Relaxed structures from a DFT study of N on O's site near the interface of SiO2 on the polar faces of GaN

They can include metastable forms and reference structures, such as a clean host or a free molecule. Learned potentials proposed many of the starting structures, and made any amorphous part.

A periodic cell (Ga158H12N151O145Si66, charge +2, net moment 1 μB), relaxed in HSE06:
532
Lattice="11.0371 11.4701 0 -11.9201 11.4701 0 0.483 -0.349 25.1699" pbc="T T T"
N -9.162 8.859 0.444
N 2.297 8.874 0.427
N -3.478 18.607 0.441
N -3.022 7.215 0.511
N -6.89 11.131 0.619
N 4.572 11.109 0.599
N -2.101 4.18 0.68
N 3.218 5.765 0.676
N 0.107 6.5 0.692
N -6.066 8.021 0.698
N 5.416 7.999 0.659
N 7.687 10.314 0.72
N -2.512 15.663 0.743
N -5.661 16.34 0.738
N 5.808 16.351 0.739
N 2.796 17.206 0.715
N -0.293 17.953 0.726
N -1.182 1.162 0.85
N 0.997 3.473 0.822
N -0.778 9.578 0.823
N -10.032 11.941 0.831
N 1.43 11.947 0.844
N -1.222 21.021 0.779
N -3.764 10.365 0.855
N -1.621 12.675 0.905
N -4.721 13.408 0.911
N 6.747 13.399 0.929
N 0.575 14.947 0.863
N -7.82 14.202 0.962
N 3.671 14.191 0.963
Ga 4.046 9.348 1.235
Ga -7.399 9.358 1.236
Ga -1.645 19.194 1.237
Ga -0.366 4.752 1.342
Ga -3.464 5.436 1.259
Ga 1.854 7.08 1.26
Ga -1.237 7.749 1.259
Ga 7.219 8.51 1.278
Ga -4.281 8.554 1.336
Ga -10.452 10.093 1.299
Ga 1.009 10.109 1.327
Ga 1.471 18.547 1.284
Ga -2.498 2.432 1.423
Ga 2.743 4.005 1.417
Ga 4.975 6.18 1.388
Ga 9.437 10.866 1.438
Ga -5.167 11.586 1.405
Ga 6.303 11.588 1.4
Ga -8.213 12.355 1.374
Ga 3.247 12.372 1.369
Ga 2.335 15.473 1.443
Ga -0.754 16.226 1.412
Ga -3.9 16.874 1.367
Ga 4.568 17.679 1.378
Ga 0.547 1.7 1.473
Ga -2.033 10.898 1.502
Ga 0.109 13.186 1.512
Ga -2.946 13.895 1.48
Ga -6.056 14.633 1.546
Ga 5.434 14.67 1.54
N -3.422 5.497 3.245
N 1.893 7.053 3.231
N -1.232 7.782 3.238
N 7.194 8.526 3.221
N -7.39 9.325 3.225
N 4.09 9.312 3.202
N -1.677 19.239 3.216
N 2.757 3.987 3.344
N -0.337 4.73 3.296
N 4.983 6.252 3.3
N -4.292 8.542 3.281
N 1.018 10.076 3.277
N 6.306 11.577 3.331
N -8.251 12.365 3.335
N 3.232 12.359 3.33
N -0.772 16.2 3.342
N -3.869 16.958 3.289
N 4.545 17.73 3.313
N 1.459 18.521 3.253
N 0.57 21.541 3.257
N 0.569 1.677 3.388
N 9.399 10.835 3.358
N -2.065 10.854 3.417
N -5.174 11.598 3.354
N 0.134 13.153 3.424
N -2.974 13.914 3.409
N 8.512 13.905 3.368
N -6.061 14.665 3.441
N 5.422 14.664 3.444
N 2.325 15.451 3.37
Ga 3.199 5.773 3.948
Ga 0.109 6.525 3.9
Ga -2.977 7.262 3.937
Ga 5.417 8.049 3.913
Ga -6.067 8.053 3.931
Ga -9.134 8.824 3.932
Ga 2.338 8.817 3.931
Ga -0.317 18.003 3.917
Ga -3.411 18.738 3.942
Ga -1.187 21.013 3.926
Ga 0.986 3.475 3.98
Ga -2.107 4.241 3.953
Ga -5.162 5.002 3.985
Ga -0.744 9.544 3.952
Ga -3.847 10.318 3.981
Ga 7.634 10.305 3.959
Ga -6.941 11.083 3.972
Ga 4.536 11.079 3.964
Ga -10.023 11.848 3.957
Ga 1.462 11.85 3.976
Ga -1.633 12.639 4.045
Ga 9.838 12.632 4.004
Ga -4.737 13.37 4.03
Ga 6.75 13.373 4.001
Ga -7.855 14.154 4.007
Ga 3.641 14.153 4.013
Ga 0.565 14.944 4.014
Ga -2.536 15.705 3.999
Ga -5.621 16.461 4.009
Ga 2.779 17.244 3.958
N 0.992 3.46 5.907
N -2.111 4.241 5.897
N 3.224 5.763 5.882
N 0.123 6.521 5.864
N -2.976 7.275 5.894
N 5.425 8.047 5.873
N -6.058 8.05 5.895
N -9.134 8.83 5.886
N 2.348 8.827 5.881
N -0.734 9.556 5.897
N -3.846 10.323 5.928
N 7.631 10.314 5.902
N -6.938 11.091 5.925
N 4.542 11.085 5.913
N -10.033 11.85 5.903
N 1.45 11.85 5.919
N 9.838 12.624 5.944
N 6.73 13.379 5.929
N -7.851 14.165 5.946
N 0.554 14.932 5.935
N -2.551 15.715 5.928
N -5.622 16.472 5.934
N 5.861 16.472 5.924
N 2.784 17.233 5.896
N -0.319 17.995 5.876
N -3.419 18.747 5.889
N -1.181 21.025 5.873
N -1.637 12.633 5.979
N -4.752 13.388 5.953
N 3.632 14.16 5.952
Ga -0.336 4.729 6.522
Ga 1.899 7.037 6.502
Ga -1.213 7.789 6.536
Ga 9.41 10.815 6.537
Ga 8.496 13.918 6.526
Ga -0.771 16.203 6.544
Ga 1.464 18.51 6.508
Ga -1.652 19.264 6.537
Ga 0.587 1.67 6.555
Ga 2.74 3.993 6.554
Ga -3.427 5.507 6.589
Ga 4.975 6.272 6.575
Ga -4.294 8.544 6.572
Ga 7.184 8.544 6.569
Ga -7.371 9.31 6.576
Ga 4.109 9.307 6.57
Ga 1.011 10.079 6.578
Ga -2.067 10.815 6.555
Ga -5.169 11.596 6.576
Ga 6.312 11.595 6.561
Ga -8.278 12.362 6.555
Ga 3.206 12.361 6.56
Ga 0.152 13.142 6.579
Ga -2.985 13.92 6.554
Ga -6.072 14.683 6.567
Ga 5.416 14.685 6.553
Ga 2.308 15.465 6.566
Ga -3.871 16.98 6.602
Ga 4.541 17.741 6.576
Ga 0.566 21.55 6.567
N 1.925 7.042 8.424
N 8.477 13.92 8.449
N 1.483 18.513 8.43
N 0.601 1.665 8.505
N 2.712 4.007 8.488
N -0.342 4.711 8.46
N -3.449 5.505 8.547
N 4.984 6.27 8.528
N -1.219 7.795 8.484
N -4.284 8.553 8.53
N 7.193 8.553 8.523
N -7.356 9.312 8.544
N 4.125 9.31 8.536
N 1.014 10.088 8.546
N -2.046 10.806 8.496
N 9.43 10.805 8.479
N -5.16 11.605 8.524
N 6.32 11.603 8.51
N -8.284 12.369 8.5
N 3.199 12.366 8.503
N 0.164 13.135 8.526
N -3.003 13.922 8.472
N -6.082 14.696 8.504
N 5.4 14.694 8.494
N 2.274 15.477 8.499
N -0.782 16.183 8.478
N 4.545 17.739 8.533
N -1.662 19.266 8.483
N 0.567 21.559 8.537
N -3.892 16.978 8.554
Ga 0.154 6.516 8.995
Ga -1.654 12.638 9.019
Ga 9.822 12.639 9.003
Ga -0.286 17.989 9.003
Ga -2.11 4.217 9.121
Ga 2.33 8.791 9.14
Ga -6.938 11.13 9.124
Ga 4.544 11.128 9.122
Ga -4.761 13.415 9.136
Ga 6.72 13.415 9.123
Ga -7.878 14.195 9.062
Ga 3.607 14.194 9.062
Ga -2.551 15.69 9.136
Ga 1.887 20.265 9.139
Ga 0.968 3.455 9.18
Ga 3.208 5.769 9.175
Ga -2.97 7.279 9.196
Ga -6.02 8.023 9.205
Ga 5.458 8.023 9.204
Ga -0.732 9.538 9.21
Ga -3.808 10.336 9.168
Ga 7.671 10.338 9.16
Ga -10.02 11.863 9.221
Ga 1.464 11.861 9.233
Ga 0.532 14.926 9.195
Ga -5.661 16.452 9.243
Ga 5.821 16.451 9.239
Ga 2.77 17.24 9.179
Ga -3.412 18.753 9.198
Ga -1.176 21.011 9.204
N 0.22 6.518 10.857
N -1.689 12.652 10.89
N 9.787 12.652 10.876
N -7.937 14.228 10.943
N 3.544 14.226 10.942
N -0.225 17.99 10.865
N -2.127 4.205 11.056
N 3.224 5.763 11.095
N 2.372 8.8 11.084
N -3.739 10.368 11.11
N 7.739 10.368 11.102
N 4.532 11.148 11.101
N -6.949 11.15 11.104
N -4.8 13.426 11.077
N 6.68 13.426 11.067
N -2.569 15.678 11.07
N 2.781 17.235 11.099
N 1.928 20.272 11.084
N 0.89 3.427 11.196
N -2.973 7.269 11.168
N -5.997 8.053 11.217
N 5.482 8.051 11.216
N -0.688 9.484 11.246
N 0.451 14.898 11.21
N -5.706 16.424 11.248
N 5.772 16.424 11.247
N -3.414 18.743 11.169
N -1.133 20.956 11.239
N -9.996 11.876 11.27
N 1.487 11.874 11.281
Ga -7.354 9.339 11.468
Ga 4.126 9.339 11.468
Ga -0.381 4.843 11.595
Ga 8.478 13.885 11.65
Ga -0.821 16.314 11.608
Ga 0.427 1.571 11.693
Ga -1.134 7.592 11.665
Ga -1.941 10.907 11.674
Ga 9.536 10.909 11.666
Ga -5.123 11.629 11.695
Ga 6.357 11.63 11.688
Ga -8.179 12.517 11.725
Ga 3.304 12.517 11.733
Ga -0.011 13.04 11.707
Ga -3.002 13.884 11.659
Ga -6.206 14.588 11.725
Ga 5.274 14.588 11.721
Ga -1.576 19.065 11.667
Ga 2.708 3.995 11.783
Ga -3.462 5.448 11.766
Ga 1.89 6.998 11.774
Ga 2.272 15.467 11.786
Ga -3.905 16.923 11.772
Ga 1.448 18.471 11.778
Ga -4.21 8.619 11.88
Ga 7.268 8.622 11.879
Ga 1.095 10.032 11.924
Ga 0.651 21.506 11.916
Ga 4.911 6.266 11.953
Ga 4.469 17.739 11.954
O -0.86 6.053 13.041
O -1.3 17.522 13.054
O -0.951 11.815 13.173
O 10.522 11.814 13.163
O -7.04 13.545 13.208
O 4.428 13.533 13.207
H 2.708 3.926 13.313
H 1.667 6.941 13.288
H 2.286 15.395 13.314
H 1.222 18.418 13.29
O -5.27 11.319 13.435
O 6.21 11.329 13.43
O -2.97 13.47 13.42
O 8.511 13.473 13.411
O -3.293 5.306 13.554
O -3.743 16.811 13.563
O -4.075 8.953 13.668
O 7.403 8.964 13.666
O -9.998 9.788 13.661
O 1.487 9.774 13.668
O 4.801 6.382 13.775
O 4.35 17.874 13.776
Si -1.874 5.583 14.236
Si -2.089 12.409 14.242
Si 9.392 12.413 14.236
Si -2.321 17.063 14.248
Si -4.397 10.37 14.39
Si 7.08 10.381 14.387
O -2.967 11.127 14.723
O 8.509 11.137 14.725
Si -6.959 13.908 14.814
Si 4.503 13.907 14.813
O -1.318 4.257 14.943
O 3.175 8.079 14.905
Si -9.096 9.503 14.948
O -5.852 15.111 14.897
O 5.6 15.119 14.881
O 2.701 19.55 14.915
Si 2.394 9.492 14.952
O -7.925 10.635 14.971
O 3.551 10.639 14.979
O -1.797 15.728 14.965
Si 3.94 6.673 15.109
Si 3.482 18.151 15.109
O 2.822 5.494 15.303
O -1.861 6.822 15.275
O -8.402 14.402 15.347
O 3.059 14.393 15.349
O 2.373 16.96 15.288
O -2.289 18.3 15.293
O -0.886 1.691 15.449
O -1.34 13.159 15.46
O 0.989 3.506 15.686
O -5.358 10.258 15.702
O 6.118 10.265 15.699
O -6.496 12.673 15.732
O 4.976 12.679 15.738
O 0.528 14.982 15.654
Si -0.579 3.214 15.922
Si 2.493 4.041 15.928
Si -1.033 14.684 15.925
Si 2.033 15.511 15.913
O -4.124 5.858 16.032
Si -6.728 11.084 15.969
Si 4.749 11.089 15.975
O -4.526 17.3 16.066
Si -5.134 15.778 16.187
Si 6.322 15.801 16.164
O 1.548 9.546 16.315
O 1.083 21.051 16.304
Si -2.965 6.949 16.434
O -6.705 6.784 16.527
O 4.801 6.775 16.524
Si -3.385 18.413 16.46
O -3.275 8.53 16.658
O 8.195 8.517 16.685
O -4.016 14.757 16.733
O 7.457 14.791 16.696
O -0.952 9.853 16.886
O -1.426 21.353 16.869
O -6.285 15.915 17.324
O 5.174 15.923 17.306
O -1.132 3.361 17.455
O 2.61 4.167 17.512
Si -2.439 9.644 17.499
Si 0.522 9.584 17.529
Si 9.02 9.656 17.501
O -7.212 10.805 17.486
O 4.27 10.805 17.495
O -1.563 14.825 17.469
O 2.121 15.643 17.498
Si 0.048 21.069 17.51
O -3.334 10.979 17.693
O 8.1 10.972 17.696
Si 5.285 5.943 17.849
Si 4.818 17.416 17.849
O -2.378 6.475 17.864
O -2.789 17.953 17.896
Si -2.659 3.224 18.031
Si -3.083 14.674 18.06
O 0.075 19.645 18.306
O 0.58 8.183 18.361
O -10.575 10.794 18.543
O 0.939 10.794 18.543
O -4.89 6.433 18.693
O 6.613 6.433 18.698
O -3.325 13.296 18.849
O 8.129 13.308 18.803
Si 2.769 4.889 18.923
O 4.08 5.846 18.917
Si 2.282 16.366 18.909
O 3.6 17.312 18.904
O -2.1 9.187 19.022
O 9.385 9.226 19.031
Si -7.01 11.287 19.012
Si 4.451 11.296 19.02
Si -3.882 11.79 18.998
Si 7.57 11.814 18.987
O -3.123 4.369 19.088
Si -3.354 5.975 19.057
O -3.54 15.837 19.111
Si -3.778 17.44 19.07
O -5.471 11.738 19.157
O 5.985 11.759 19.178
O 1.496 5.821 19.272
O -7.9 12.621 19.274
O 3.543 12.616 19.279
O 0.996 17.289 19.259
Si 0.532 18.796 19.607
Si 1.02 7.314 19.655
O 2.951 3.662 19.938
O 2.457 15.132 19.919
O -7.426 10.046 19.999
O 4.059 10.048 20.019
Si -10.702 11.345 20.063
Si 0.77 11.332 20.063
Si 2.665 13.579 20.249
O 1.668 1.417 20.264
O -3.297 11.093 20.348
O 8.171 11.138 20.344
O 1.188 12.883 20.266
Si -8.769 13.574 20.256
O 1.807 19.544 20.252
O 2.278 8.059 20.36
Si -2.035 10.096 20.365
Si 9.44 10.152 20.361
O -2.875 6.618 20.454
O -0.752 11.066 20.503
O 10.728 11.105 20.524
O -3.334 18.087 20.488
O -0.238 7.14 20.683
O -0.718 18.675 20.671
Si -8.587 9.39 20.93
Si 2.906 9.414 20.976
O -9.754 10.501 21.059
O 1.729 10.511 21.075
Si -1.714 7.363 21.295
Si -2.188 18.9 21.289
O -2.007 8.945 21.484
O -2.513 20.471 21.491
O -7.939 13.672 21.645
O 3.482 13.681 21.641
O 4.864 11.522 22.342
O -6.544 11.522 22.354
O -8.197 8.937 22.451
O 3.333 9.028 22.537
O -1.822 6.761 22.829
Si -7.084 12.955 22.778
Si 4.332 12.979 22.783
O -2.319 18.385 22.86
O -5.739 8.967 23.433
O 7.587 8.983 23.449
O -0.411 4.598 23.536
O 4.918 4.553 23.467
O 2.327 5.125 23.509
O 1.155 7.678 23.482
N 6.257 9.024 23.485
O -5.854 13.746 23.53
O 4.522 16 23.469
O 0.732 19.127 23.511
O -1.661 2.226 23.585
O -3.113 4.384 23.615
O 6.985 6.499 23.597
O 5.532 13.722 23.577
O -2.162 13.779 23.626
O -0.863 16.176 23.559
O 1.925 16.484 23.561
O 1.127 1.138 23.696
O -4.498 6.575 23.666
O 4.316 6.984 23.738
O 9.792 10.633 23.718
O -3.439 16.104 23.742
O -3.158 8.653 23.838
Si 2.281 8.753 23.786
Ga -5.879 10.701 23.802
O -1.593 10.681 23.825
Ga 5.543 10.855 23.842
O -4.141 11.248 23.843
O 0.637 12.695 23.754
O 3.826 18.407 23.822
Si 1.912 20.167 23.774
Ga 0.737 5.936 23.897
Si -2.949 7.07 23.944
O -9.779 10.193 23.872
O 1.598 10.228 23.867
O 7.261 11.507 23.881
O -8.213 12.542 23.936
O 3.215 12.519 23.933
Si -3.344 17.799 23.922
Si -1.679 3.762 24.024
Ga -5.409 15.449 24.034
Ga 6.17 15.474 23.957
Ga 0.417 17.395 23.952
Ga -0.613 0.868 24.051
Si 3.759 5.444 24.058
Si 5.79 7.449 24.113
Si -5.736 7.565 24.101
Ga -1.105 12.383 24.106
Si -2.011 15.265 24.138
Si 3.367 16.862 24.09
Si 8.308 10.371 24.178
Si -9.581 11.744 24.244
Si -3.047 10.181 24.259
Si 1.83 11.774 24.259
H -0.769 20.759 24.931
H 1.484 3.073 24.97
H -0.35 9.353 24.979
H 1.072 14.545 25.012
H -4.257 13 25.058
H 7.195 13.015 25.075
H -7.29 13.829 25.118
H 4.249 13.861 25.12
